Simulation summary

r2SCAN+rVV10 run on monoclinic CoTa2S6 (space group #6) finished: density = 6.02 g/cm^3, energy relative to the most stable decomposition products = 0 meV/atom, cohesive energy = 5.44 eV/atom
DFT-r2SCAN run on monoclinic Mo2NiPt3 (space group #8) finished: density = 16.03 g/cm^3, cohesive energy = 5.79 eV/atom, D(E_F) = 0.647 per eV per atom
r2SCAN+U run on trigonal Fe2TcO5 (space group #165) finished: density = 5.80 g/cm^3, energy relative to the most stable decomposition products = 27 meV/atom
DFT-r2SCAN run on AgInF4 (space group R-3m) finished: density = 6.08 g/cm^3, energy relative to the most stable decomposition products = 35 meV/atom, cohesive energy = 3.70 eV/atom